First-principles data

compound & symmetry & method & shortest Os–As bond length [Å] & shortest Hf–As bond length [Å] \\
\hline
hexagonal OsHfAs & P-62m & r²SCAN & 2.51 & 2.75 \\